First-principles data

trigonal HfTiCN (P3m1, no. 156) was studied in PBE, where its ΔH<sub>f</sub> equals -1.1 eV/atom. Within PBEsol, K2Li8NbSbO10 (P1) is found to have a ΔH<sub>f</sub> of -2.1 eV/atom. Within MACE-MPA-0 (machine-learned potential), BaFe2HfO6 (P4/mmm) is found to have a wavenumber of the lowest-lying optical phonon at the Brillouin zone centre (negative if imaginary) of -209.2 1/cm. Within PBE, trigonal Mn<sub>2</sub>STe (P3m1, no. 156) (remark: not the ground state) is found to have an atomic volume of 27 Å3/atom. thortveitite-type indium germanate was studied in PBE, where its hole effective mass m<sub>h</sub>* harmonically averaged over directions equals 1.168 m_e. Within PBEsol, monoclinic MgCdZn<sub>2</sub>Se<sub>4</sub> (Pm, no. 6) is found to have a bulk modulus of 56 GPa. hexagonal B<sub>2</sub>NSb (P-6m2, no. 187) was studied in LDA+SOC, where its atomic volume equals 14 Å3/atom. monoclinic Ge<sub>4</sub>SSe<sub>2</sub>Te (Pm, no. 6) (-2.25% uniaxial strain along [010], other dimensions held) was studied in rev-vdW-DF2 (remark: doubtful: the gap is so narrow that the bands may be inverted), where its hole effective mass m<sub>h</sub>* harmonically averaged over directions equals 0.300 m_e. hexagonal WMoS<sub>4</sub> (P-6m2, no. 187) (+3% biaxial strain in the (0001) plane, other dimensions held) was studied in PBE+D3(BJ) (remark: doubtful), where its average ε<sub>∞</sub> equals 12.47. Within GLLB-SC, monoclinic Hf<sub>3</sub>Si<sub>3</sub>N<sub>8</sub> (Pm, no. 6) is found to have an average electron effective mass of 0.54 m_e. Within PBEsol, monoclinic Na<sub>2</sub>H<sub>2</sub>OTe (Pm, no. 6) is found to have an atomic volume of 18 Å3/atom. Within MACE-MPA-0 (machine-learned potential), TaNbO5 (Pmn21) is found to have an atomic volume of 14 Å3/atom. rhombohedral PtCuOSe (R3m, no. 160) (-1% biaxial strain in the (10-10) plane) was studied in PBEsol, where its atomic volume equals 14 Å3/atom. In the lab, unstrained BaFe2As2 (phase not stated) shows a band gap of 0 eV (a metal, no gap). tetragonal BaFe2As2 (I4/mmm) (+3% uniaxial strain along [110], other dimensions held) was studied in PBE (remark: doubtful), where its calculated band gap equals 0.0 eV. Experimentally, Hf0.5Zr0.5O2 (alloy, mixed orthorhombic/tetragonal) has a static permittivity of 61 (298 K, 10 nm ALD film, oxygen-deficient (0.1 s ozone dose), 1 kHz, zero bias, small-signal capacitance). Within PBEsol, tetragonal HZO (HfZrO<sub>4</sub>) (P-4m2, no. 115) (+1% biaxial strain in the (001) plane) is found to have an ε(0) of 91. Within PBE, orthorhombic AuCuSn<sub>2</sub> (Pmma, no. 51) (-3% uniaxial strain along [010]) is found to have an a of 5.459 Å, a cell parameter along the b axis of 4.096 Å, a unit cell dimension c of 7.696 Å, a theoretical density of 9.610 g/cc, a mean distance to the closest neighbouring atom of 2.720 Å and a shortest Au–X distance (X in the first shell) of 2.729 Å. trigonal BaGa<sub>2</sub>Si<sub>2</sub>O<sub>8</sub> (P-3, no. 147) was studied in SevenNet-l3i5 (machine-learned potential) (remark: without LO-TO splitting), where its highest phonon wavenumber at q = 0 (without LO–TO splitting) equals 1103 1/cm. rhombohedral RuCoSi<sub>4</sub> (R-3m, no. 166) was studied in PBEsol, where its calculated band gap equals 0.0 eV. Within HSE06@PBE, ZrGe3Si2N8 (C2) is found to have a calculated E<sub>g</sub> (direct) of 3.127 eV. Within PBEsol, orthorhombic FeCoPt<sub>2</sub> (Cmmm, no. 65) is found to have an atomic volume of 13 Å3/atom. Within PET-OMat-S (machine-learned potential), trigonal copper antimony diselenide (CuSbSe<sub>2</sub>) (P3m1, no. 156) is found to have an atomic volume of 27 Å3/atom. Within r2SCAN+rVV10, trigonal PbGeCSe (P3m1, no. 156) (on the lattice of PbSnCSe) is found to have a calculated band gap of 0.0 eV. Within HSE06@PBE, monoclinic In<sub>2</sub>GeSiO<sub>7</sub> (Cm, no. 8) (-1% biaxial strain in the (001) plane) is found to have a calculated E<sub>g</sub> (direct) of 4.447 eV. rhombohedral TaMoCN (R3m, no. 160) was studied in PBEsol, where its theoretical density equals 11.86 g/cc, its mean distance to the closest neighbouring atom equals 2.125 Å, its a equals 3.102 Å, its unit cell dimension c equals 15.27 Å and its ⟨d<sub>NN</sub>⟩ (Mo site, 6-fold coordination) equals 2.231 Å. trigonal SnMoS<sub>2</sub>Se<sub>2</sub> (P3m1, no. 156) (-1.6% biaxial strain in the (0001) plane) was studied in PBE+D3(BJ) (remark: doubtful: the k-mesh, or the interpolation on it, may be too coarse), where its strain energy per atom equals 3.970 meV per atom and its average in-plane stress (tensile positive) equals -1.563 GPa. Within r²SCAN, rhombohedral lithium indium telluride (LiInTe<sub>2</sub>) (R3m, no. 160) is found to have a wavenumber of the lowest-lying optical phonon at the Brillouin zone centre (negative if imaginary) of 32.25 1/cm. Within PBEsol, a sheet of Ge<sub>5</sub>SiP<sub>6</sub> (+2.4% biaxial strain in its plane) is found to have an average electron effective mass of 0.26 m_e. Within PET-MAD-S 1.6+D3(BJ) (machine-learned potential), tetragonal Sc<sub>4</sub>AlN<sub>5</sub> (I4/mmm, no. 139) is found to have a single-crystal elastic constant C44 of 188.1 GPa, a ν (Hill average) of 0.167, a longitudinal acoustic velocity (polycrystalline average) of 10.18 km s⁻¹, a polycrystalline transverse sound velocity of 6.437 km s⁻¹ and a Debye temperature from elastic wave velocities of 959.5 K. Within PBE+D3, rhombohedral caesium dichloroiodide (CsICl<sub>2</sub>) (R-3m, no. 166) (+3% shear strain between [0001] and [1-100]) (remark: without LO-TO splitting) is found to have a highest phonon wavenumber at q = 0 (without LO–TO splitting) of 248 1/cm. orthorhombic tantala (Ta<sub>2</sub>O<sub>5</sub>) (Cmmm, no. 65) (+1% uniaxial strain along [010]) was studied in PBE, where its wavenumber of the lowest-lying optical phonon at the Brillouin zone centre (negative if imaginary) equals -28.87 1/cm. monoclinic Fe<sub>2</sub>CoNi (P2/m, no. 10) was studied in EAM (force field), where its atomic volume equals 11 Å3/atom. orthorhombic TiNb<sub>3</sub>N<sub>2</sub> (Imm2, no. 44) was studied in PET-OMat-S (machine-learned potential), where its wavenumber of the lowest-lying optical phonon at the Brillouin zone centre (negative if imaginary) equals 138.8 1/cm.